Calculated properties

1. Ca-Mg-Pd compound CaMg$_{11}$Pd in C2/m, No. 12: DFT-r2SCAN absorption cross section per unit volume of a small sphere in water from 400 to 700 nm 13 μm²/μm³, absorption cross section per unit volume of a small sphere in water from 700 to 1350 nm 2.6 μm²/μm³
2. Ba-In-Sn compound Ba$_{4}$InSn in C2/c, No. 15, 119Sn Mössbauer spectroscopy: DFT-r2SCAN Sn isomer shift δ (vs. CaSnO$_{3}$ or SnO$_{2}$) 1.97 mm/s, Sn quadrupole splitting -1.09 mm/s, electric field gradient V$_{zz}$ at Sn 13.1 ×10²¹ V/m², EFG asymmetry parameter η at the Sn site 0.24
3. Na3Pa2ZrTe6 in C2/m: r2SCAN+rVV10 volume 30.2 Å³ per atom
4. Cs3SmP2S8 in P21/c: r2SCAN+rVV10 ΔE$_{f}$ -1.31 eV/atom
5. Ca5Pd6P6 in Pmma: DFT-r2SCAN 4d orbital population per Pd atom (occupied states) 9.3, barycentre of the filled part of the Pd 4d band referenced to the Fermi energy -3.47 eV, 3p orbital population per P atom (occupied states) 4.1, barycentre of the filled part of the P 3p band referenced to the Fermi energy -3.50 eV
6. In6I5Cl in C2/m: r2SCAN+rVV10 ΔE$_{f}$ -0.54 eV/atom
7. Y-Ni-Zn compound Y$_{2}$Ni$_{2}$Zn$_{3}$ in C2/m, No. 12: DFT-r2SCAN electric field gradient V$_{zz}$ at Y -3.51 ×10²¹ V/m², EFG asymmetry parameter η at the Y site 0.71, electric field gradient V$_{zz}$ at Ni 4.83 ×10²¹ V/m², EFG asymmetry parameter η at the Ni site 0.44, magnitude of C$_{Q}$(Ni) 18.9 MHz, position of the highest-frequency peak in the nickel NQR spectrum 9.77 MHz
8. C$_{3}$H$_{9}$Br$_{2}$N in P2$_{1}$/c, No. 14: r2SCAN+rVV10 mean atoms-in-molecules (AIM) basin volume for C 9.0 Å^3, mean atoms-in-molecules (AIM) basin volume for H 5.6 Å^3, mean atoms-in-molecules (AIM) basin volume for N 10.8 Å^3, mean atoms-in-molecules (AIM) basin volume for Br 38.2 Å^3
9. CsNaCuAs in P21/m: r2SCAN+rVV10 ΔE$_{f}$ -0.42 eV/atom
10. lanthanum yttrium telluride LaYTe$_{2}$ in R3m, No. 160: r2SCAN+rVV10 lanthanum 5d density of states at the Fermi energy per eV per lanthanum atom 0.61, lanthanum 4f density of states at the Fermi energy per eV per lanthanum atom 0.13, yttrium 4d density of states at the Fermi energy per eV per yttrium atom 0.51, tellurium 5s density of states at the Fermi energy per eV per tellurium atom 0.004, tellurium 5p density of states at the Fermi energy per eV per tellurium atom 0.033
11. CsCl-type LuRh: DFT-r2SCAN ω$_{p}$ 4.98 eV, rms band velocity at the Fermi level 7.30 ×10⁵ m/s, figure of merit ρ$_{0λ}$ 15.0 ×10⁻¹⁶ Ω m²
12. K$_{3}$UO$_{2}$F$_{5}$ in I4$_{1}$/a, No. 88: DFT-r2SCAN r2SCAN gap without SOC 3.10 eV